{"compound": "SnSi7Ge3C5", "space_group": "Cm", "method": "r2SCAN meta-GGA", "transverse speed of sound in a polycrystal [km/s]": 4.314, "elastic Debye temperature [K]": 583.9}